YCo2B6 (space group Immm) by DFT (r2SCAN) => energy of formation -0.5 eV per atom
MgNb4O10 (space group P1) by DFT (r2SCAN) => energy of formation -2.9 eV per atom
BaSm2Te4 (space group Pnma) by r²SCAN+rVV10 => energy of formation -1.9 eV per atom
CaCu2V2O8 (space group P21/c) by r²SCAN+U => energy of formation -2.1 eV per atom
Ag2MgSnSe4 (space group I-42m) by r²SCAN+rVV10 => energy of formation -0.6 eV per atom
LuCoAl (space group Amm2) by DFT (r2SCAN) => energy of formation -0.4 eV per atom
NbMo (space group Pm-3m) by DFT (r2SCAN) => energy of formation -0.1 eV per atom
Hf2Ti3Ge4 (space group P21/c) by DFT (r2SCAN) => energy of formation -0.8 eV per atom
zinc-blende BeSe (space group F-43m) by DFT (r2SCAN) => energy of formation -0.9 eV per atom
Zr6FeGa2 (space group P-62m) by DFT (r2SCAN) => energy of formation -0.3 eV per atom
TiCu3 (space group Fm-3m), non-spin-polarized by DFT (r2SCAN) => energy of formation -0.1 eV per atom
Al2IrO6 (space group Pnnm) by DFT (r2SCAN) => energy of formation -2.0 eV per atom
Ti3VO8 (space group C222) by r²SCAN+U => energy of formation -3.0 eV per atom
Sr2Fe2Sn2N (space group C2/m) by DFT (r2SCAN) => energy of formation -0.5 eV per atom
Nb3Co4B7 (space group Cmcm) by DFT (r2SCAN) => energy of formation -0.6 eV per atom
Ca2YSe3 (space group P-3m1) by DFT (r2SCAN) => energy of formation -2.2 eV per atom